DFT results

## CsBi3Se5 in Pnma
r²SCAN+rVV10 results
centre of gravity of the occupied Se 4p states with respect to the top of the valence band: -1.85 eV

## Ag6CaGe2 in P4/mmm, no. 123
r²SCAN results
K_0: 82 GPa